First-principles data

With HSE06, we obtain for ordered MgZr₀.₅Ti₀.₅Ni₂Bi₂ (I4̄) a ΔE_mix vs. I4̄2d MgZrNi₂Bi₂ and I4̄2d MgTiNi₂Bi₂ of 3.382 meV/atom.